DFT results

Ga₂AlP₃ (space group P3m1), biaxially strained by +1.2% in the (0001) plane; MACE-MPA-0+D3(BJ) (machine-learned potential); lowest Γ-point phonon frequency excluding acoustic modes (imaginary reported as negative) 48.75 1/cm
thiospinel CuTi2S4 (space group Fd-3m), +2% biaxial strain in the (001) plane; r2SCAN; ρ_calc 3.777 g/cm3; mean NN distance 2.314 Å; minimum first-shell distance around Cu 2.263 Å; maximum first-shell Cu–neighbour separation r_max 2.263 Å; perpendicular strain ε⊥ along the (001) normal -2.182 %
ZnCdPb₂O₄ (space group I4mm); r²SCAN+rVV10; formation energy -1.11 eV atom⁻¹
Al2AsSb (space group P-4m2), -2% biaxial strain in the (001) plane; MACE-MPA-0 (machine-learned potential) (remark: without LO-TO splitting); highest-frequency Γ mode without LO–TO splitting 320 1/cm
ordered PtGe₀.₂₅Si₀.₇₅ (space group Pm); PBEsol; mean atomic volume 15.2 Å³ per atom
AuC6 (space group P6/mmm); LDA+SOC; N(E) within ~0.2 eV of EF 0.207 states/eV per atom
Hf3Al3C5 (space group P63/mmc), -1% biaxial strain in the (0001) plane; optB88-vdW; N(E) within ~0.4 eV of EF 0.082 states/eV per atom
Sr₂ZrHfO₆ (space group Amm2), at a pressure of 6 GPa; r2SCAN (remark: doubtful); orientationally averaged effective hole mass (harmonic average) 1.311 m_0
Ca2AgAuP2 (space group P-6m2); PET-OMat-S (machine-learned potential); bulk elastic modulus 68 GPa
ordered PdSn₀.₅Ge₀.₅ (space group Pmn2₁), -2% strain applied along the [100] axis; r2SCAN; a 3.557 Å; lattice constant b 6.222 Å; unit-cell parameter c 6.407 Å; ρ_calc 9.467 g/cm3; mean NN distance 2.581 Å; minimum first-shell distance around Sn 2.687 Å
Li₂TaNbO₆ (space group C2), biaxially strained by -1.5% in the (001) plane; PBE (remark: doubtful); orientationally averaged effective hole mass (harmonic average) 1.496 m_0
MoZrTaSe₆, freestanding sheet; PBEsol; total magnetic moment per atom 0.00 μB/atom
NbSnS₃Se (space group P3m1); PBEsol; calculated E_gap 0.00 eV
Ba₂FeTaO₆ (space group P4/mmm), biaxially strained by -3% in the (001) plane; PET-OMat-S (machine-learned potential) (remark: not the ground state); ΔE vs. the undeformed cell 26.17 meV/atom; average in-plane normal stress (+ tensile, − compressive) -10.60 GPa
NiPd₃Ge₄ (space group Pm); PBEsol; mean atomic volume 15.2 Å³ per atom
1T-SnSe₂ (space group P3̄m1), biaxially strained by -1% in the (0001) plane; MACE-MPA-0+D3(BJ) (machine-learned potential); ΔE vs. the undeformed cell 1.931 meV/atom; average in-plane normal stress (+ tensile, − compressive) -1.227 GPa